Li2CaAg2As2 (10-11) surface (space group R-3m, No. 166), 11.2 Å thick film by HSE06 -> electron affinity (EA) 3.09 eV
t-HfO2 (101) surface, 11.7 Å thick film by HISS+SOC -> electron affinity (EA) 1.64 eV; vs measured: HfO2 (phase not stated): electron affinity 2.7 eV
CaTl2Br4 (100) surface (space group C2/m, No. 12), 12.2 Å thick film by HISS -> electron affinity (EA) 2.54 eV
Gd2O3, (11-20) slab, approx. thickness 7 Å, Ga instead of the outermost Gd by PBEsol -> electron affinity (EA) 4.86 eV
PtPS (space group P213), (001) surface, 11.6 Å film by TM -> electron affinity (EA) 5.12 eV
CuAlSeTe (010) surface (space group Cc, No. 9), 16.3 Å thick film by mTASK -> electron affinity (EA) 3.07 eV
Pb5SSe2Te2 (space group I4mm), (010) surface, 9.3 Å film by LDA -> electron affinity (EA) 4.10 eV
In4GaAsSb4 (space group Imm2), (100) surface, 9.0 Å film by HISS -> electron affinity (EA) 3.85 eV
ordered In0.75Ga0.25As (11-20) surface (space group P3m1, No. 156), 4.2 Å thick film by r²SCAN -> electron affinity (EA) 3.54 eV
Ga2SSeTe (space group Cm), (010) surface, 9.7 Å film by HSE06 -> electron affinity (EA) 3.52 eV
Rb2O, (10-10) slab, approx. thickness 14 Å, K instead of the outermost Rb by r²SCAN -> electron affinity (EA) 1.35 eV
AlSiP3 (space group Pnma), (100) surface, 5.9 Å film by MS0 (remark: doubtful: the cells may differ in a second way, such as a distortion that only some of them made, so their differences needn't come from the stated change) -> electron affinity (EA) 3.78 eV
beta-BiFeO3 (100) surface, 5.5 Å thick film by r²SCAN+rVV10 (remark: not the ground state) -> electron affinity (EA) 4.35 eV
RbTlAu2I4 (010) surface (space group I222, No. 23), 4.3 Å thick film by HSE06 -> electron affinity (EA) 2.52 eV
SrScAgSeTe2 (010) surface (space group Cmcm, No. 63), 14.1 Å thick film by r²SCAN -> electron affinity (EA) 2.13 eV
SrCl4 (100) surface (space group P-1, No. 2), 20.3 Å thick film by PBEsol -> electron affinity (EA) 4.75 eV
Rb2LiCoCl6 (11-20) surface (space group P-3m1, No. 164), 6.8 Å thick film by HSE06 -> electron affinity (EA) 3.81 eV
α-Li2O (311) surface, 5.5 Å thick film by r²SCAN+D3(BJ)-ATM -> electron affinity (EA) 1.18 eV
Hg2ZnS3 (space group Cmc21), (010) surface, 10.5 Å film by r²SCAN -> electron affinity (EA) 4.68 eV
wurtzite CdSe (space group P63mc), (10-10) surface, 7.5 Å film by r²SCAN -> electron affinity (EA) 4.23 eV; vs measured: CdSe (wurtzite, P63mc): electron affinity 4.95 eV (300 K)
H3CdSI3 (space group P1, No. 1), 2D sheet, number of layers: 2 by GAM (remark: doubtful) -> electron affinity (EA) 3.05 eV
CsCl-type KF (110) surface, 6.7 Å thick film by r²SCAN -> electron affinity (EA) 0.34 eV
TiSn3S7Se (space group Pm), sheet, 2 layers by LDA -> electron affinity (EA) 6.16 eV
ordered Hf0.5Zr0.5SSe (space group Pm, No. 6), 2D sheet, number of layers: 2 by HSE06+D3(BJ) (remark: doubtful) -> electron affinity (EA) 4.92 eV